Q: What does r²SCAN+rVV10 give for Cu$_{3}$In$_{3}$SiSe$_{8}$ (space group P$\bar{4}$, #81)?
A: The hole eff. mass (ab plane) is 0.76 mₑ and the m$_{h}$* (∥ c) is 1.1 mₑ.

Task: estimate the r²SCAN+rVV10 result for Y$_{2}$SnTe (space group I4$_{1}$/amd, #141).
Answer: real part ε$_{1}$ of the complex permittivity for 633 nm light 5.7 and imaginary part of the dielectric constant at a wavelength of 633 nm 12

Q: What does r²SCAN+rVV10 shifted to the HSE06 gap give for C$_{10}$H$_{18}$MgN$_{12}$O$_{6}$ (space group P$\bar{1}$, #2)?
A: The 589 nm refractive index along an indicatrix axis inclined at 34° to b is 1.49, the RI at 589 nm (54° from the c axis) is 1.84 and the index of refraction at 589 nm along a principal axis tilted 35° from a is 2.03.

Task: estimate the r²SCAN+rVV10 shifted to the HSE06 gap result for K3Y3USe8 (space group R-3m).
Answer: theoretical onset energy in excess of the band gap E$_{g}$ 0.09 eV, threshold energy for direct absorption of 10 per micrometer 4.42 eV, optical absorption coefficient for vertical transitions at a wavelength of 589 nm 0.00 per μm and ideal solar cell efficiency η (thickness L = 0.5 μm, direct absorption) 5.2 %

Q: What does DFT-HSE06 give for Cu$_{2}$TeS (space group R3m, #160)?
A: The theoretical electronic band gap is 0.0 eV.

Task: estimate the r²SCAN+U result for BaFe$_{2}$(PO$_{4}$)$_{2}$ (space group P3$_{1}$21, #152).
Answer: ⟨V$_{Bader}$⟩(Ba) 25.6 Å^3, ⟨V$_{Bader}$⟩(Fe) 12.3 Å^3, ⟨V$_{Bader}$⟩(P) 2.8 Å^3 and ⟨V$_{Bader}$⟩(O) 16.8 Å^3

Task: estimate the r²SCAN+rVV10 result for Sr$_{2}$SnBi$_{2}$ (space group Immm, #71).
Answer: rigidity modulus 22.4 GPa, Young's modulus of elasticity 56.5 GPa, Poisson's ratio σ 0.26, D$_{calc}$ 6.92 g cm⁻³, B 39.5 GPa and universal anisotropy factor A$_{U}$ 0.61

Q: What does DFT-r2SCAN give for La$_{2}$Pd$_{4}$ZnP$_{3}$ (space group P$\bar{4}$m2, #115)?
A: The principal EFG component V$_{zz}$ at the La site is -3.19 ×10²¹ V/m², the EFG asymmetry (La) is 0.72, the La quadrupolar coupling magnitude is 15.9 MHz, the highest NQR transition frequency for La is 3.22 MHz, the principal EFG component V$_{zz}$ at the Zn site is -0.34 ×10²¹ V/m² and the EFG asymmetry (Zn) is 0.00.